{"compound": "Mg5Zn", "space_group": "P-62m", "method": "PET-OMat-S (machine-learned potential)", "energy of mixing from Zn and Mg in the P63/mmc structure [meV/atom]": -9.259}
{"compound": "ordered Mg0.5Zn0.5", "space_group": "Amm2", "method": "PBEsol", "remark": "doubtful: the cell and its end members may not have kept one structure", "energy of mixing from Zn and Mg in the P63/mmc structure [meV/atom]": -42.35}